SiO₂ on Si₀.₇₅Ge₀.₂₅(110) pseudomorphic to Si, Si dangling bond (backed by three Si, a centre of the Pb family) near the interface, 0.9 Å into the Si0.75Ge0.25 from interface 1, total charge +1, reaction: Si-H + H in a bond of the channel → bare Si + H2 by HISS (remark: one path at one site in one model; the same calculation in HSE06 missed its lab check) -> forward energy barrier 1.09 eV, reverse barrier 0.62 eV, ΔE_rxn 0.46 eV